Simulation summary

crystal  space group  theory  harmonic mean of the directional hole effective masses [m0]
ZrGe4SiN8  C2/m, No. 12  rev-vdW-DF2  0.357